Computed values

MgSrS2O8 [P-3m1] / MACE-MPA-0 (machine-learned potential) / shear modulus (Hill average) 25.20 GPa / Young's modulus (Hill average) 65.06 GPa / elastic constant C11 109.3 GPa / elastic constant C12 61.09 GPa / elastic constant C13 22.51 GPa / elastic constant C33 66.52 GPa
Ba2CaRuSe6 [I4/m] / SevenNet-l3i5 (machine-learned potential) / shear modulus (Hill average) 12.61 GPa / Young's modulus (Hill average) 34.37 GPa / elastic constant C11 65.55 GPa / elastic constant C12 53.17 GPa / elastic constant C13 19.51 GPa / elastic constant C33 65.87 GPa
Cu3AgPd2 [P4/mmm] / PET-OMat-S (machine-learned potential) / shear modulus (Hill average) 35.15 GPa / Young's modulus (Hill average) 97.06 GPa / elastic constant C11 143.4 GPa / elastic constant C12 133.3 GPa / elastic constant C13 128.2 GPa / elastic constant C33 151.9 GPa
Ti6Al2O [Fm-3m] / GGA-PBEsol / shear modulus (Hill average) 64.05 GPa / Young's modulus (Hill average) 167.2 GPa / elastic constant C11 183.3 GPa / elastic constant C12 123.0 GPa / elastic constant C44 105.5 GPa / Poisson's ratio (Hill average) 0.305
WCa2O5 [C2] / GGA-PBEsol / shear modulus (Hill average) 31.15 GPa / Young's modulus (Hill average) 83.45 GPa / Poisson's ratio (Hill average) 0.340 / longitudinal speed of sound in a polycrystal 5.158 km/s / transverse speed of sound in a polycrystal 2.541 km/s
SrCa4O5 [C2/m] / MACE-MPA-0 (machine-learned potential) / shear modulus (Hill average) 71.37 GPa / Young's modulus (Hill average) 173.8 GPa / Poisson's ratio (Hill average) 0.218 / longitudinal speed of sound in a polycrystal 7.333 km/s / transverse speed of sound in a polycrystal 4.406 km/s / elastic Debye temperature 590.8 K
VWTa2P4 [P-6m2] / SevenNet-l3i5 (machine-learned potential) / shear modulus (Hill average) 104.8 GPa / Young's modulus (Hill average) 271.9 GPa / elastic constant C11 293.8 GPa / elastic constant C12 134.4 GPa / elastic constant C13 194.5 GPa / elastic constant C33 478.1 GPa
Ru4VTi3 [Im-3m] / GGA-PBEsol / shear modulus (Hill average) 113.2 GPa / Young's modulus (Hill average) 294.1 GPa / highest zone-centre vibration of the computed cell 304.8 cm⁻¹ / energy of mixing from VRu and TiRu in the Pm-3m structure 2.235 meV/atom / Poisson's ratio (Hill average) 0.299 / longitudinal speed of sound in a polycrystal 6.634 km/s